First-principles data

wurtzite GaN in P63mc, Mn on Ga's site, charge -1, spin 5/2, about C3v symmetry, nucleus: Mn with 4 N at 2.07 to 2.08 Å, part of the defect and with the most spin by DD-PBE0 on HSE06 geometries (remark: transition-metal guests' couplings missed their lab check; the orbital term is left out, and may be large) => ⁵⁵Mn isotropic hyperfine coupling constant -104 MHz, axial hyperfine constant b(⁵⁵Mn) (A∥ = A$_{iso}$ + 2b) 0.21 MHz
a-InGaZnO$_4$ cooled at a rate of 270 × 10¹² K/s, O atom (neighbours Ga at 1.98 Å (which has 6 O), Ga at 1.99 Å (4 O), In at 2.26 Å (5 O), In at 2.47 Å (5 O); 2.49 Å from the defect) at an O vacancy holding one H (charge -1; as H on metal; the missing O was bonded to 1 In, 1 Ga and 2 Zn; nearest metals Ga at 1.9 Å, In at 2.2 Å, Zn at 2.2 Å, Zn at 2.7 Å and Zn at 3.6 Å) by r2SCAN (remark: not checked against measurements; a learned potential made the glass; it may ionize in a larger cell; metals trap two of the electrons, and in HSE06 such forms are almost never as stable as charge +1; without the cell's charged background, about 0.2 eV higher per unit of positive charge; with the core hole its sign may differ) => initial-state oxygen 1s core-electron binding energy minus its mean value in the film without defects -0.20 eV, ΔE$_B$(O 1s, initial state) with respect to the same site in the defect-free cell 0.28 eV
amorphous SiO2 with 4.1 OH per nm², reaction AlMe2(OiPr) → AlC4H10O* + CH3* (AlMe2(OiPr) = isopropoxodimethylaluminium), 1.45 nm² cell by r2SCAN+rVV10 (remark: this method missed its lab check on barriers; one patch of a glass that a learned potential made; the adsorbed and transition states count from slightly different forms of the surface; the slab has a lower form) => activation barrier from the adsorbed state 3.58 eV
diamond cubic Si in Fd-3m, interstitial Hf, in its lowest form at each charge by DD-r2SCAN (remark: the spin is unsure) => (+/0) donor level above the valence band 0.82 eV, ∂(ε(+1/0) − E$_{VBM}$)/∂P -17 meV/GPa, pressure coefficient of the (+1/0) transition level relative to the conduction band, as depth below the CBM 0 meV/GPa [expt.: Si (Fd-3m): defect level below the conduction band = 0.4 eV (single crystal, for Hf, donor, interstitial, DLTS)]
C in Fd-3m, recoiling C atom, bonded to 4 C, 184-atom cell at 0 K, kicked along [-0.04 -0.73 1], 35° from pointing at a bonded neighbour, on a line that passes 0.4 Å from the C atom 2.5 Å ahead, one trajectory after a recoil of 27.1 eV by RPBE on r2SCAN geometries (remark: not checked against measurements) => stored energy of the relaxed damage 7.15 eV
reaction Ru(C6H6)(tmm)* → Ru(C6H6)* + tmm* on Ru(0001), tmm: trimethylenemethane by optB88-vdW//rev-vdW-DF2 (remark: this method puts whole depositions too far uphill) => reaction energy with each species adsorbed separately -2.84 eV
monoclinic HfO2 in P21/c, Sc on Hf's site next to interstitial H, net spin 1 μB at charge +1 and 0 μB at charge 0 by HSE06 (remark: the host also self-traps holes; such energies were too low in their lab check) => vertical photoionisation energy for hole release from charge state +1 1.61 eV
gas-phase ion-pair formation e⁻ + MoMeCl5 → MoMeCl4⁺ (rearranged) + Cl⁻ + e⁻ by r2SCAN-D4//ωB97X-D3(BJ) (remark: not checked against measurements) => thermochemical threshold E$_{th}$(0 K) 6.20 eV